First-principles data

Q: What does rev-vdW-DF2//r2SCAN+rVV10 give for the reaction [C4H10O3P]* + Ru(chd)(CO)3 → [C4H10O3P]Ru(chd)(CO)2* + CO (Ru(chd)(CO)3 = tricarbonyl(1,3-cyclohexadiene)ruthenium) at a full inhibitor layer of butylphosphonic acid (bound by BuPO3H2 + OH* → PC4H10O3* + H2O; 3.4 per nm²) on amorphous SiO₂ surface with an OH density of 4.1 nm⁻² (1.45 nm² surface unit cell) (remark: not checked against measurements; from a constrained structure, not a true saddle; one patch of a glass that a learned potential made; the slab has a lower form)?
A: The transition-state energy relative to the separated reactants is 1.25 eV and the activation barrier from the adsorbed state is 1.93 eV.